Within harmonic transition-state theory on RPBE//rev-vdW-DF2, HCOOH* → HCO* + OH* on CO/Ru(10-15) (CO precoverage = 8.9 nm⁻²) (simulation cell of 1.35 nm² in the surface plane) (remark: the layer rearranges into a higher form than its reference, and a lower one may exist; the barrier may be too high, as the path starts above the reactants' lowest state; the search may have missed a lower arrangement of the layer; the reactant is unbound in this method, so this means little) is found to have a base-10 logarithm of the forward reaction rate constant in s⁻¹ at 200 °C of -2.9, a base-10 logarithm of the forward reaction rate constant in s⁻¹ at 300 °C of -0.3 and a base-10 logarithm of the forward reaction rate constant in s⁻¹ at 400 °C of 1.6.
Within harmonic transition-state theory on RPBE//rev-vdW-DF2, the reaction Mo(CH2CHCH2)Cp(CO)2* + O* → MoCp(CO)2* + CH2CH(CH2)O* on Mo(321) (remark: an adsorbate's ring lies on the surface, and has nearly left its metal; the path may rise further; the barrier may be far too high, as the path may not begin at the reactant's lowest pose; only an estimate, as no saddle converged) is found to have a common logarithm of the rate constant of the forward reaction in s⁻¹ per site, at 200 °C and unit coverages of -3.6, a common logarithm of the rate constant of the forward reaction in s⁻¹ per site, at 300 °C and unit coverages of -0.6 and a common logarithm of the rate constant of the forward reaction in s⁻¹ per site, at 400 °C and unit coverages of 1.5.
Within harmonic transition-state theory on optB88-vdW//rev-vdW-DF2, the reaction IrCp(CO)2* → IrCp(CO)* + CO* on Ir(111) precovered with 3.7 NH per nm² (simulation cell of 1.61 nm² in the surface plane) (remark: the same calculation in rev-vdW-DF2 missed its lab check on clean surfaces' barriers; an adsorbate's ring lies on the surface, and has nearly left its metal; the layer has a lower arrangement that the search missed; the search may have missed a lower arrangement of the layer; may be too fast, as any rise to the separated fragments isn't counted) is found to have a base-10 logarithm of the forward reaction rate constant in s⁻¹ at 200 °C of 8.1, a base-10 logarithm of the forward reaction rate constant in s⁻¹ at 300 °C of 9.0 and a base-10 logarithm of the forward reaction rate constant in s⁻¹ at 400 °C of 9.6.
CHCHCHCHCCHCH* dissociation into CHCHCCHCH* and C2H2* on Rh(100) was studied in harmonic transition-state theory on RPBE//rev-vdW-DF2, where its base-10 logarithm of the forward reaction rate constant in s⁻¹ at 200 °C equals 4.1, its base-10 logarithm of the forward reaction rate constant in s⁻¹ at 300 °C equals 5.8, its base-10 logarithm of the forward reaction rate constant in s⁻¹ at 400 °C equals 6.9 and its 300 °C reverse rate constant per site at unit coverages, log10(k/s⁻¹) equals 1.0.